Computed values

Ge2PdPt3 in Pmc2_1
functional: DFT (PBEsol)
heat of formation: -0.44 eV/atom

BaP2Rh2 in I4/mmm, Rh_{P}^{0}, 25-atom cell, from the pure elements
functional: DFT-LDA
formation energy: 1.45 eV

La2I5 in P21/m, (110) surface, 7.7 Å film
functional: r2SCAN meta-GGA
average nearest-neighbor distance ⟨dNN⟩: 3.226 Å
slab thickness between the outermost nuclei: 8.091 Å
min. internuclear distance: 3.154 Å

AuCuNi3Sn2 in P1, V_{Cu}^{0}, 35-atom cell, from the pure elements
functional: r2SCAN meta-GGA
formation energy: 0.81 eV

Ca4SnTe5 in I4/mmm
functional: r2SCAN meta-GGA
median ħω of optical transitions: 3.934 eV

Pb7SeTe6 in I4/mmm, V_{Pb}^{0} (site 3 of 4), 28-atom cell, from the pure elements
functional: DFT (PBEsol)
formation energy: 1.82 eV

Au3Ni in P4/mmm, V_{Au}^{0} (13-fold site), 32-atom cell
functional: HSE06 hybrid DFT
remark: doubtful: the average over energy may be far from the value at the Fermi level itself, and can even change the other way
density of states N(E) averaged over approximately EF ± 0.4 eV: 0.500 states/eV per atom

BPt2 in P6_3/mmc, Li_{Pt}, 6.25% Li
functional: HSE06 hybrid DFT
density of states N(E) averaged over approximately EF ± 0.4 eV: 0.344 states/eV per atom

L12 Pt3Sn in Pm-3m, Cd substituting for Sn, 1 in 8
functional: HSE06 hybrid DFT
remark: doubtful: it includes the strain energy of another functional's geometry
energy of substitution: 0.77 eV

tetragonal O2Zr, Re_{Zr}, 1 in 16
functional: AM05
remark: doubtful: it includes the strain energy of another functional's geometry
energy of substitution: 8.50 eV

Nb2S8SnZr in P3m1
functional: r2SCAN+rVV10+SOC
density of states N(E) averaged over approximately EF ± 0.4 eV: 0.342 states/eV per atom

BaCu2O2 in I41/amd, H substituting for O, 25% H
functional: r2SCAN meta-GGA
theoretical largest energy gap near the Fermi level: 1.463 eV
theoretical E_LUMO − E_HOMO: 0.000 eV

MgPb2SSe2 in Imm2
functional: DFT (PBEsol)
frequency of the lowest Γ-point optical mode (negative values denote imaginary frequencies): 39.97 1/cm

Ca5O6Sr in C2/m, Na_{Ca} (site 1 of 3), 1 in 15
functional: DFT (PBEsol)
energy of substitution: 4.55 eV

Al2Ga2InN5 in Imm2, V_{Ga}^{0}, 30-atom cell, from the pure elements
functional: HSE06 hybrid DFT
formation energy: 7.72 eV

Mg3SSeSnTe2 in Cm
functional: DFT (PBEsol)
median ħω of optical transitions: 3.538 eV
Mg3SnSSe3–Mg3SnSTe3 mixing energy (Cm endmembers as reference): 18.49 meV/atom